Simulation summary

Hartree-Fock gives In₃P₂Sb [Cm] an average volume per atom of 29.7 A^3/atom. hybrid DFT (HSE06) gives Zn₂Ga₂Sn [P3̄m1] (remark: doubtful: it relaxed to a cell whose proportions differ from the given one's by over 8%) a theoretical Eg of 0.00 eV. r²SCAN+D3(BJ)-ATM predicts that Rb₂Li₂MgZnSe₄ [C222] has an average high-frequency dielectric constant of 4.233 and a directionally averaged long-wavelength refractive index of 2.057. r²SCAN+SOC predicts that L12 Fe₃Ga ((001) plane strained biaxially by -2%) has a DOS within ~0.2 eV of EF of 0.409 states/eV per atom, a highest spin magnetic moment among all atomic sites of 2.562 μ_B and a maximum on-site orbital magnetic moment (absolute value) of 0.045 μ_B. In experiments on unstrained Fe3Ga (Fm-3m), the ordered moment is 2.18 μB (for Fe, 298 K, site D). GLLB-SC gives Pb₃SeTe₂ [Immm] ((001) plane strained biaxially by -1%) a theoretical min. direct gap of 1.076 eV. DFT (PBEsol) gives AgCs₂GaF₆ [P3̄m1] (using the AgTl₂GaF₆ cell parameters) a wavenumber of the lowest-lying optical phonon at the Brillouin zone centre (negative if imaginary) of 41.09 cm⁻¹, an average high-frequency dielectric constant of 2.460, a directionally averaged long-wavelength refractive index of 1.568 and a refractive index difference ne − no of 0.039. DFT (r2SCAN) gives Ti₃Pt₃Ge₂C [I4̄m2] an effective mass of electrons of 0.39 mₑ. DFT (r2SCAN) predicts that Ag6N2O6SeS [R3] (remark: doubtful) has an orientationally averaged effective hole mass (harmonic average) of 1.924 mₑ. PBEsol+D3 predicts that Mg₂CdHgTe₄ [I4̄] has an effective mass of electrons of 0.11 mₑ. LAK gives ScPdPtZn [F4̄3m] a DOS within ~0.2 eV of EF of 0.481 states/eV per atom and a mean Fermi velocity ⟨vF⟩ of 6.260 10⁵ m/s. HISS gives BaAgBiS₃ [P2₁/m] (remark: doubtful) an orientationally averaged effective hole mass (harmonic average) of 1.426 mₑ. DFT (PBEsol) gives GaB₂AlN₃As [Pm] an E_f of -0.43 eV per atom. MS0 gives Hf₂AgNi [Amm2] a DOS within ~0.2 eV of EF of 1.000 states/eV per atom and a mean Fermi velocity ⟨vF⟩ of 2.449 10⁵ m/s. DFT (PBEsol) predicts that TaNbAs₄ [Cm] has an E_f of -0.56 eV per atom. SevenNet-0 (machine-learned potential) gives LuGaF₆ [R3̄] (remark: without LO-TO splitting) a highest-frequency Γ mode without LO–TO splitting of 615 cm⁻¹. DFT-LDA predicts that Na₂Rh [Fm3̄m] has an average volume per atom of 23.2 A^3/atom. PET-OMat-S+D3(BJ) (machine-learned potential) predicts that Ba2AgP [R-3m] has a bulk modulus of 23 GPa. DFT (PBEsol) gives Y₄ZrNbZn₆ [C2/m] a DOS within ~0.4 eV of EF of 0.859 states/eV per atom. hybrid DFT (HSE06) gives Mg2Sc2MoWO8 [C2/m] (-0.75% uniaxial strain along [010]) (remark: not the ground state) a wavenumber of the lowest-lying optical phonon at the Brillouin zone centre (negative if imaginary) of -211.8 cm⁻¹. BEEF-vdW predicts that TaV₃O₁₀ [P1] (remark: doubtful) has an effective mass of electrons of 2.90 mₑ. rMS-RPBEl predicts that Rb₂TlInBr₄ [P2/m] (remark: doubtful) has an orientationally averaged effective hole mass (harmonic average) of 3.196 mₑ. PET-OMAD-S (machine-learned potential) predicts that CaAl₂Te₄ [I422] has a wavenumber of the lowest-lying optical phonon at the Brillouin zone centre (negative if imaginary) of 46.99 cm⁻¹. DFT (PBEsol) gives Cd2HgS2Se [Imm2] a wavenumber of the lowest-lying optical phonon at the Brillouin zone centre (negative if imaginary) of 29.93 cm⁻¹. DFT (r2SCAN) gives AgGaSO₅ [C2/c] an orientationally averaged effective hole mass (harmonic average) of 3.534 mₑ. hybrid DFT (HSE06) gives Ag₃AlGa₂O₆ [C2/m] (remark: doubtful) an orientationally averaged effective hole mass (harmonic average) of 1.042 mₑ. SevenNet-0 (machine-learned potential) gives Ba₂TlNbO₆ [I4/m] a wavenumber of the lowest-lying optical phonon at the Brillouin zone centre (negative if imaginary) of 27.27 cm⁻¹. DFT (r2SCAN) gives Ir₂PdPtO₈ [Immm] a DOS within ~0.4 eV of EF of 0.585 states/eV per atom and a maximum zone-centre vibrational frequency of the computational cell of 763.9 cm⁻¹. r²SCAN+SOC gives Ru₃CuAl₂ [P3m1] an average volume per atom of 13.7 A^3/atom. DFT (r2SCAN) gives InGaAl₂Sb₄ [P4̄2m] a theoretical Eg of 0.59 eV. DFT (PBEsol) predicts that ScCdAu₄ [F4̄3m] has a wavenumber of the lowest-lying optical phonon at the Brillouin zone centre (negative if imaginary) of -42.77 cm⁻¹. PET-MAD-S 1.6+D3(BJ) (machine-learned potential) gives IrTeCl [P3m1] an elastic stiffness coefficient c44 of 14.35 GPa and an isotropic Poisson ratio (VRH) of 0.273. DFT (r2SCAN) predicts that Zr₂TiRh₉ [P3̄m1] has a D_calc of 10.83 g/cm^3, a mean nearest-neighbor separation of 2.716 Å, a cell length a of 5.510 Å, a c lattice constant of 6.742 Å and a ⟨dNN⟩ (Zr site, 12-fold coordination) of 2.768 Å.